formula, symmetry, functional, result
CH7CuN9, C2/c, r2SCAN+rVV10 shifted to the HSE06 gap, 589 nm refractive index for polarization 13° off the c-axis 1.58; index of refraction for b-polarized light (589 nm) 1.73; refractive index at 589 nm for light polarized at 38° to a 2.05
CaZnV2O6, P-1, r2SCAN+U shifted to the HSE06 gap, refractive index for 589 nm light polarised at an angle of 33° to the b-axis 2.11; 589 nm refractive index for polarization 25° off the c-axis 2.14; refractive index at 589 nm for light polarized at 16° to a 2.29
C34H26O4, P-1, r2SCAN+rVV10 shifted to the HSE06 gap, refractive index at 589 nm for light polarized at 46° to a 1.88; refractive index for 589 nm light polarised at an angle of 42° to the b-axis 1.71; 589 nm refractive index for polarization 28° off the c-axis 2.04
BaSrMgSbAs, Cmc21, r2SCAN+rVV10 shifted to the HSE06 gap, real part of the refractive index for E ∥ a at 589 nm 3.66; index of refraction for b-polarized light (589 nm) 3.44; index of refraction for c-polarized light (589 nm) 3.67
C24H24FeN6O2S2, P-1, r2SCAN+rVV10 shifted to the HSE06 gap, refractive index at 589 nm for light polarized at 26° to a 1.58; refractive index for 589 nm light polarised at an angle of 49° to the b-axis 2.05; 589 nm refractive index for polarization 36° off the c-axis 2.30
BiCd2InO6, R3, r2SCAN shifted to the HSE06 gap, ordinary refractive index at 589 nm 2.40; index of refraction for c-polarized light (589 nm) 2.41
C12H9ClN2O4, P-1, r2SCAN+rVV10 shifted to the HSE06 gap, refractive index for 589 nm light polarised at an angle of 27° to the b-axis 1.56; 589 nm refractive index for polarization 33° off the c-axis 2.02; refractive index at 589 nm for light polarized at 38° to a 2.29
Tl2SrVCl6, R-3, r2SCAN+U+rVV10 shifted to the HSE06 gap, ordinary refractive index at 589 nm 1.93; index of refraction for c-polarized light (589 nm) 1.91
KNbSi2O7, P4bm, r2SCAN shifted to the HSE06 gap, ordinary refractive index at 589 nm 1.73; index of refraction for c-polarized light (589 nm) 1.78
KCu2VS4, Ama2, r2SCAN shifted to the HSE06 gap, real part of the refractive index for E ∥ a at 589 nm 2.79; index of refraction for b-polarized light (589 nm) 2.80; index of refraction for c-polarized light (589 nm) 3.00
MnTcO4F, C2/m, r2SCAN+U shifted to the HSE06 gap, 589 nm refractive index for polarization 27° off the c-axis 2.16; index of refraction for b-polarized light (589 nm) 2.28; refractive index at 589 nm for light polarized at 54° to a 2.33
HfTaN3, Pnma, r2SCAN shifted to the HSE06 gap, real part of the refractive index for E ∥ a at 589 nm 3.86; index of refraction for b-polarized light (589 nm) 4.17; index of refraction for c-polarized light (589 nm) 3.32